Simulation summary

Neutral H in an interstitial position (H_i) in tetragonal Cu9ZnGa2 intermetallic in P4/mmm (48-atom cell) was studied in DFT (r2SCAN), where its density of states within about 0.4 eV of the Fermi level equals 0.266 states/eV per atom.

N substituting for Se (site 1 of 2) in 4Hb-TaSe2 in P63/mmc (1 in 24) was studied in rVV10, where its density of states within about 0.4 eV of the Fermi level equals 0.581 states/eV per atom.

Ru replacing Ir (Ru_Ir) in rhombohedral CaIr2RhAl4 intermetallic in R-3m (25% Ru) was studied in r2SCAN+SOC, where its density of states within about 0.4 eV of the Fermi level equals 0.246 states/eV per atom.

Within DFT-PBEsol, Zr2FeAl3 in P63/mmc (remark: not the ground state) is found to have a density of states within about 0.4 eV of the Fermi level of 0.956 states/eV per atom, a spin polarisation near the Fermi level of 4.02 % and a largest spin moment on one atom of 0.309 μB.

monoclinic NbCo5 intermetallic in C2/c was studied in DFT (r2SCAN), where its density of states within about 0.4 eV of the Fermi level equals 0.964 states/eV per atom, its spin polarisation near the Fermi level equals -53.69 % and its largest spin moment on one atom equals 1.650 μB.

A neutral Pd antisite on the Ca site (Pd_Ca) in tetragonal calcium palladium nickel arsenide (Ca2PdNi3As4) in P-4m2 (30-atom cell) was studied in DFT-PBEsol, where its density of states within about 0.4 eV of the Fermi level equals 0.570 states/eV per atom.

Within hybrid DFT (HSE06), tetragonal scandium nickel arsenide (ScNi4As2) in P42/mnm is found to have a density of states within about 0.4 eV of the Fermi level of 0.487 states/eV per atom.

A neutral Ru-on-Ir antisite in Ru5Ir in P-62m (36-atom cell) was studied in hybrid DFT (HSE06), where its density of states within about 0.4 eV of the Fermi level equals 0.645 states/eV per atom.

Within GFN1-xTB (tight binding), Sb replacing S (Sb_S) (site 4 of 7) in monoclinic NbW3S7Se in Cm (1 in 14) is found to have a density of states within about 0.4 eV of the Fermi level of 0.255 states/eV per atom.

Within HISS, a neutral missing Pd atom (v_Pd) in monoclinic Zr3Pd2Zn7 intermetallic in C2/m (36-atom cell) is found to have a density of states within about 0.4 eV of the Fermi level of 0.595 states/eV per atom.

orthorhombic CuGe3As4 in Pmn21 was studied in hybrid DFT (HSE06), where its density of states within about 0.4 eV of the Fermi level equals 0.161 states/eV per atom.

Within DFT (LDA), Cl substituting for O (next to 1 Cr and 2 Sc) in Sc2IrCrO8 in Cmmm (12.5% Cl) is found to have a density of states within about 0.4 eV of the Fermi level of 0.488 states/eV per atom, a spin polarisation near the Fermi level of 13.92 %, a net spin moment of the cell of 0.846 μB and a largest spin moment on one atom of 1.801 μB.

W replacing Ta (W_Ta) (next to 2 Nb, 8 Ta and 4 V) in monoclinic Ta3NbV intermetallic in C2/m (16.7% W) was studied in DFT-PBEsol, where its density of states within about 0.4 eV of the Fermi level equals 1.278 states/eV per atom.

monoclinic Au3InGaSn intermetallic in P21/m was studied in r2SCAN+SOC, where its density of states within about 0.4 eV of the Fermi level equals 0.322 states/eV per atom.

Within hybrid DFT (HSE06), W substituting for Mo in Ta2Mo in C2/m (1 in 12) is found to have a density of states within about 0.4 eV of the Fermi level of 0.674 states/eV per atom.

tetragonal yttrium uranium oxide (YUO4) in I41/amd was studied in DFT (r2SCAN) (remark: doubtful), where its density of states within about 0.4 eV of the Fermi level equals 0.436 states/eV per atom and its spin polarisation near the Fermi level equals 95.29 %.

Within DFT (r2SCAN), Cu replacing Rh (Cu_Rh) in cubic MgScRhZn intermetallic in F-43m (1 in 8) is found to have a density of states within about 0.4 eV of the Fermi level of 0.536 states/eV per atom.

Mn replacing Ir (Mn_Ir) in rhombohedral Mg2IrAl3 intermetallic in R-3m (1 in 8) was studied in DFT-PBEsol, where its density of states within about 0.4 eV of the Fermi level equals 0.387 states/eV per atom, its spin polarisation near the Fermi level equals -2.42 %, its net spin moment of the cell equals 1.734 μB and its largest spin moment on one atom equals 2.041 μB.

Within TM, trigonal Ta3W3C2N4 in P3m1 is found to have a density of states within about 0.4 eV of the Fermi level of 0.178 states/eV per atom.

Within DFT-PBEsol, Ta substituting for Mo in A15 Mo3Ge in Pm-3n (1 in 24) is found to have a density of states within about 0.4 eV of the Fermi level of 0.495 states/eV per atom.

F replacing B (F_B) (9-fold site) in monoclinic niobium boride (Nb3B4) in C2/m (1 in 20) was studied in hybrid DFT (HSE06), where its density of states within about 0.4 eV of the Fermi level equals 0.239 states/eV per atom.

Within HSEsol, a neutral W antisite on the Mo site (W_Mo) in orthorhombic WMoRu5Co intermetallic in Amm2 (32-atom cell) is found to have a density of states within about 0.4 eV of the Fermi level of 0.608 states/eV per atom.

Nb5Ru6Pt in C2/m was studied in DFT (r2SCAN), where its density of states within about 0.4 eV of the Fermi level equals 0.680 states/eV per atom.

Within r2SCAN+rVV10, tetragonal NbMo4Pt2Cu intermetallic in P-4m2 is found to have a density of states within about 0.4 eV of the Fermi level of 0.723 states/eV per atom.

Within hybrid DFT (HSE06), Sn substituting for Al in Zr5AlSb3 in P63/mcm (1 in 4) is found to have a density of states within about 0.4 eV of the Fermi level of 0.368 states/eV per atom.

A neutral Al vacancy (site 5 of 6) in Ru3IrCu2Al6 in P4mm (48-atom cell) was studied in DFT-PBEsol, where its density of states within about 0.4 eV of the Fermi level equals 0.457 states/eV per atom.

Within DFT-PBEsol, Co substituting for Pd (6-fold site) in Pd2Ge3 in Pnma (12.5% Co) is found to have a density of states within about 0.4 eV of the Fermi level of 0.310 states/eV per atom.

A neutral missing Ru atom (v_Ru) in monoclinic ruthenium oxide (Ru2O5) in C2/m (28-atom cell) was studied in GAM, where its density of states within about 0.4 eV of the Fermi level equals 0.571 states/eV per atom.

A neutral C antisite on the B site (C_B) in tetragonal CaPt2B2C in I4/mmm (30-atom cell) was studied in optB88-vdW, where its density of states within about 0.4 eV of the Fermi level equals 0.188 states/eV per atom.

hexagonal molybdenum manganese gallium carbide (MoMnGaC) in P63mc was studied in r2SCAN+rVV10, where its density of states within about 0.4 eV of the Fermi level equals 0.447 states/eV per atom, its spin polarisation near the Fermi level equals -29.29 % and its largest spin moment on one atom equals 2.368 μB.

A neutral B interstitial in MnFe3N4 in I-42m (32-atom cell) was studied in DFT (r2SCAN), where its density of states within about 0.4 eV of the Fermi level equals 0.563 states/eV per atom.

Within BEEF-vdW, cubic HfMoCr4 intermetallic in F-43m is found to have a density of states within about 0.4 eV of the Fermi level of 1.137 states/eV per atom.